Formula & Symmetry & Functional & Mixing energy relative to CsRbLi$_4$Sb$_2$ and CsRbLi$_4$Bi$_2$ in the Pmm2 structure [meV per atom] \\
\hline
CsRbLi$_4$BiSb & Pmm2, #25 & AM05 & 0.339 \\